When unstrained Ni3Al (Pm-3m) is measured, the saturation moment per atom is 0.0563 μB (magnetization measurement). We ran r2SCAN+rVV10 on L12 trinickel aluminide (+2.4% equibiaxial strain in (110)) and found that its magnetic moment is 0.22 Bohr magnetons per atom.